DFT results

We ran r2SCAN+rVV10 on r2SCAN geometries on an Sn atom dissolved interstitially in amorphous HfO2 (defect charge +4, EF at mid-gap, mean over cells (lowest-energy site in each)) (remark: not checked against measurements; a learned potential made the glass) and found that its incorporation energy with respect to bulk Sn is 1.73 eV and its solution energy referenced to the isolated Sn atom is -1.66 eV. We ran optB86b-vdW on r2SCAN geometries on the Mo_Si defect in rhodium silicide (RhSi) (space group #62) (remark: not checked against measurements) and found that its dissolution energy of Mo with elemental bulk Mo and Si as reference states is 3.42 eV. When an Mg atom dissolved interstitially in amorphous W64B20N16 (relaxed from the largest voids, site-averaged) is calculated with RPBE on r2SCAN geometries (remark: not checked against measurements; a learned potential made the glass; the glass settled further at some sites), the incorporation energy with respect to bulk Mg is 0.86 eV. When an added Sr atom in a-Si:H (H content 10 at.%) (defect charge +2, EF at mid-gap, mean over cells (lowest-energy site in each)) is calculated with PBEsol on r2SCAN geometries (remark: not checked against measurements; a learned potential made the glass; the glass settled further in some cells; this method may prefer other sites), the incorporation energy with respect to bulk Sr is -1.62 eV and the solution energy referenced to the isolated Sr atom is -3.43 eV. We ran r2SCAN+rVV10 on rescaled r2SCAN geometries on the O_i defect in cobalt disilicide (CoSi2) (space group #225) (ground-state site, O source gas: O2) (remark: not checked against measurements) and found that its heat of solution without zero-point correction is -1.13 eV and its ZPE-corrected solution energy (ZPE from r2SCAN) is -1.11 eV. When an Rh atom dissolved interstitially in amorphous Si2N2O (defect charge +2, EF at mid-gap, mean over cells (lowest-energy site in each)) is calculated with HSE06 on r2SCAN geometries (remark: not checked against measurements; a learned potential made the glass; the guest binds to a flaw of the glass in some cells), the solution energy referenced to the isolated Rh atom is -0.29 eV. When the Ti_Ta defect in tantalum hemicarbide (Ta2C) (space group #164) is calculated with optB86b-vdW on r2SCAN geometries (remark: not checked against measurements), the dissolution energy of Ti with elemental bulk Ti and Ta as reference states is -0.15 eV. When an extra Mo atom in amorphous sp²-bonded BN (defect charge +1, EF at mid-gap, mean over cells (lowest-energy site in each)) is calculated with PBEsol on r2SCAN geometries (remark: not checked against measurements; the glass is a bond-switching model; the glass settled further in some cells; this method may prefer other sites), the incorporation energy with respect to bulk Mo is 2.51 eV and the solution energy referenced to the isolated Mo atom is -4.61 eV. We ran PBEsol on rescaled r2SCAN geometries on the C_i defect in zirconium disilicide (ZrSi2) (space group #63) (energetically preferred site, relative to C in diamond) (remark: not checked against measurements) and found that its heat of solution without zero-point correction is 2.80 eV. When Cl trapped at a vacancy of Zr in ZrB2 (space group P6/mmm) (Cl next to 4 B and 2 Zr, including the vacancy's formation, Cl taken from Cl2 gas, removed Zr referred to the pure element) is calculated with r2SCAN+rVV10 on rescaled r2SCAN geometries (remark: not checked against measurements), the heat of solution without zero-point correction is 8.95 eV and the ZPE-corrected solution energy (ZPE from r2SCAN) is 8.98 eV. When the C_i defect in Ta5N6 (space group #193) (most stable site: C substituting for N with the N atom pushed out, C with 1 N neighbours, N atoms relaxed off their lattice sites, CH4 as C source, H2 released) is calculated with PBEsol on rescaled r2SCAN geometries (remark: not checked against measurements; the real crystal is probably full of vacancies, unlike this ideal one), the heat of solution without zero-point correction is 5.22 eV and the ZPE-corrected solution energy (ZPE from r2SCAN) is 4.70 eV. When the Ni_Al defect in Ti2AlC (space group #194) is calculated with optB86b-vdW on r2SCAN geometries (remark: not checked against measurements), the dissolution energy of Ni with elemental bulk Ni and Al as reference states is 1.47 eV. We ran PBEsol on rescaled r2SCAN geometries on Br bound to a monovacancy in copper (Cu) (space group #225) (Br coordination: 12 Cu, incl. E_f(vacancy), Br source: Br2 gas) (remark: not checked against measurements) and found that its heat of solution without zero-point correction is 1.97 eV and its ZPE-corrected solution energy (ZPE from r2SCAN) is 1.98 eV. We ran rev-vdW-DF2 on r2SCAN+rVV10 geometries on one H2 molecule in glassy Sc2O3 (energetically preferred site in one glass model, centered 2.01 Å from the nearest atom of the unperturbed network, closest approach H–O at 1.98 Å) (remark: not checked against measurements; a learned potential made the glass; for the intact gas, which may also react with the glass) and found that its gas insertion energy E_ins (w.r.t. the free gas, negative for binding) is 0.50 eV. We ran optB86b-vdW on r2SCAN geometries on a vanadium substitutional on tantalum in tantalum diboride (TaB2) (space group #191) (remark: not checked against measurements) and found that its dissolution energy of V with elemental bulk V and Ta as reference states is -0.21 eV. When the Bi_C defect in dimolybdenum carbide (Mo2C) (space group #60) is calculated with PBEsol on r2SCAN geometries (remark: not checked against measurements), the dissolution energy of Bi with bulk Bi and diamond as reference states is 8.95 eV. When the In_C defect in vanadium aluminum carbide (V2AlC) (space group #194) is calculated with DFT (r2SCAN) (remark: not checked against measurements), the dissolution energy of In with bulk In and diamond as reference states is 9.16 eV. When the Cr_Si defect in pentatitanium trisilicide (Ti5Si3) (space group #193) is calculated with DFT (r2SCAN) (remark: not checked against measurements), the dissolution energy of Cr with elemental bulk Cr and Si as reference states is 3.24 eV. When an Rh atom dissolved interstitially in amorphous GeO2 (q = 0, ensemble mean over amorphous models, lowest-energy site in each) is calculated with DD-PBE0 on r2SCAN geometries (remark: not checked against measurements; a learned potential made the glass), the solution energy referenced to the isolated Rh atom is -2.15 eV. We ran DFT (r2SCAN) on Cd on Zr's site in ZrC (space group Fm-3m) (rich limits set by the pure elements or spontaneous vacancies, ignoring other compounds) (remark: not checked against measurements) and found that its solution energy of Cd under Zr-rich conditions, relative to bulk Cd is 6.01 eV and its solution energy of Cd under C-rich conditions, relative to bulk Cd is 4.86 eV. When one Kr atom in amorphous TiSi2O6 (at one cell's lowest site, centred 3.05 Å from the nearest atom of the undisturbed glass, closest contact Kr to O 3.16 Å) is calculated with r2SCAN on r2SCAN+rVV10 geometries (remark: not checked against measurements; a learned potential made the glass), the gas insertion energy E_ins (w.r.t. the free gas, negative for binding) is 0.00 eV. When the Ni_Si defect in niobium disilicide (NbSi2) (space group #180) (element-rich limits at μi = μi(pure element) or where a vacancy formation energy reaches zero, other compounds neglected) is calculated with DFT (r2SCAN) (remark: not checked against measurements), the solution energy of Ni under Nb-rich conditions, relative to bulk Ni is 0.19 eV and the solution energy of Ni under Si-rich conditions, relative to bulk Ni is 1.00 eV. When interstitial N in Ta2AlC (space group P63/mmc) (most stable site, N next to 3 Al and 2 Ta, N taken from NH3 with release of H2) is calculated with PBEsol on rescaled r2SCAN geometries (remark: not checked against measurements), the heat of solution without zero-point correction is -0.34 eV and the ZPE-corrected solution energy (ZPE from r2SCAN) is -0.74 eV. We ran DD-PBE0 on r2SCAN geometries on an Rh atom dissolved interstitially in amorphous TiO2 (defect charge +3, EF at mid-gap, mean over cells (lowest-energy site in each)) (remark: not checked against measurements; a learned potential made the glass) and found that its solution energy referenced to the isolated Rh atom is -5.53 eV. When an Hf atom dissolved interstitially in amorphous WSi2 (relaxed from the largest voids, site-averaged) is calculated with RPBE on r2SCAN geometries (remark: not checked against measurements; a learned potential made the glass), the incorporation energy with respect to bulk Hf is -1.11 eV. When Re on Si's site in Ni2Si (space group Pnma) (rich limits set by the pure elements or spontaneous vacancies, ignoring other compounds) is calculated with DFT (r2SCAN) (remark: not checked against measurements), the solution energy of Re under Ni-rich conditions, relative to bulk Re is 1.78 eV and the solution energy of Re under Si-rich conditions, relative to bulk Re is 3.36 eV. When interstitial F in NbC (space group Fm-3m) (most stable site, F taken from HF with release of H2) is calculated with RPBE on rescaled r2SCAN geometries (remark: not checked against measurements; the defect's cell may have distorted, which slightly raises its energy), the heat of solution without zero-point correction is 4.46 eV and the ZPE-corrected solution energy (ZPE from r2SCAN) is 4.40 eV. When an Na atom dissolved interstitially in amorphous GeS2 (defect charge +1, EF at mid-gap, mean over cells (lowest-energy site in each)) is calculated with HSE06 on r2SCAN geometries (remark: not checked against measurements; a learned potential made the glass; the guest binds to a flaw of the glass in some cells; the glass settled further in some cells), the solution energy referenced to the isolated Na atom is -2.83 eV. We ran r2SCAN+rVV10 on one N2 molecule in amorphous InGaZnO4 (at one cell's lowest site, centred 2.06 Å from the nearest atom of the undisturbed glass, closest contact N to Zn 2.29 Å) (remark: not checked against measurements; a learned potential made the glass; bonds of the glass change) and found that its gas insertion energy E_ins (w.r.t. the free gas, negative for binding) is 1.50 eV and its ZPE correction to the solution energy is 0.06 eV. We ran DFT (r2SCAN) on an extra Sn atom in amorphous In2O3 (charge +4, Fermi level at mid-gap, mean over cells' lowest sites) (remark: not checked against measurements; a learned potential made the glass) and found that its incorporation energy with respect to bulk Sn is -4.22 eV and its solution energy referenced to the isolated Sn atom is -7.35 eV. We ran optB86b-vdW on r2SCAN geometries on the Sc_Ti defect in RuTi (space group #221) (remark: not checked against measurements) and found that its dissolution energy of Sc with elemental bulk Sc and Ti as reference states is 0.19 eV. When an Na atom dissolved interstitially in amorphous Hf41Si11N48 (relaxed from the largest voids, site-averaged) is calculated with PBEsol on r2SCAN geometries (remark: not checked against measurements; a learned potential made the glass), the incorporation energy with respect to bulk Na is 0.37 eV.